Compound	Theory	Remark	Reaction threshold energy from thermochemistry at 0 K [eV]
gas-phase dissociative ionization e⁻ + YH(NHMe)2 → Y(NHMe)2 + H⁺ + 2 e⁻	PBE0-D3(BJ)//ωB97X-D3(BJ)	not checked against measurements	16.52
electron-impact cracking of H₂NO gas to HNO⁺ + H + 2e⁻	ωB97M-V//ωB97X-D3(BJ)	not checked against measurements	12.89
gas-phase electron-impact dissociative ionization BFBr₂ + e⁻ → Br⁺ + BFBr + 2e⁻	PBE0-D3(BJ)//ωB97X-D3(BJ)	not checked against measurements	16.02
O-loss channel forming SeF₄⁻ in DEA to gaseous SeOF₄	PBE0-D3(BJ)//ωB97X-D3(BJ)	not checked against measurements	-0.57